Simulation summary

monoclinic hafnium dioxide, (W_Hf–Lu_Hf) defect complex, q = -1, S = 1, approximate C1 symmetry by DD-PBE0 on HSE06 geometries -> total spin population on the Hf atoms 0.07 electrons, total spin population on the Lu atoms 0.00 electrons, total spin population on the O atoms 0.44 electrons, total spin population on the W atoms 1.50 electrons
HfZrO4 in Pc, Y on Zr's site, polar orthorhombic phase, Hf and Zr in alternate (001) planes, charge 0, spin 1/2, about C1 symmetry by PBEsol on HSE06 geometries (remark: a lower, rearranged state exists) -> total spin population on the Hf atoms -0.02 electrons, total spin population on the O atoms 1.03 electrons, total spin population on the Y atoms 0.00 electrons, total spin population on the Zr atoms -0.01 electrons
hafnon (hafnium orthosilicate), point defect Mn_Hf, charge state -1, spin S = 2, roughly C2v local symmetry by PBEsol on HSE06 geometries -> total spin population on the Hf atoms 0.02 electrons, total spin population on the Mn atoms 3.69 electrons, total spin population on the O atoms 0.27 electrons, total spin population on the Si atoms 0.02 electrons
cubic yttrium(III) oxide, (Zr_Y–Hf_Y) defect complex, +1 charge state, spin-1/2, at Y sites with 6 and 6 O neighbors at average distances of 2.28 and 2.28 Å respectively, near-C1 symmetry by r2SCAN on HSE06 geometries -> total spin population on the Hf atoms 0.01 electrons, total spin population on the O atoms 0.39 electrons, total spin population on the Y atoms 0.31 electrons, total spin population on the Zr atoms 0.29 electrons